First-principles data

crystal	symmetry	expt.	functional	energy of formation [eV per atom]
AuInAl	F-43m	-	DFT (PBE)	-0.25
BiAsSe2Te	R3m	-	DFT-LDA	-0.20
Co2SeS	P-6m2	-	PET-OMat-S (machine-learned potential)	-0.20
Al4P3N	P-43m	-	r2SCAN meta-GGA	-0.79
Co3NiSi8	Pm-3m	-	vdW-DF-C09	-0.51
TiBiAl2O6	P4/mmm	-	MACE-MPA-0 (machine-learned potential)	-2.27
cubic InN	-	InN (wurtzite, P63mc): formation enthalpy = -4.6 kcal/mol (298 K)	rev-vdW-DF2	-0.02
Na4SbTaAs4	I222	-	PET-MAD-S 1.6 (machine-learned potential)	-0.40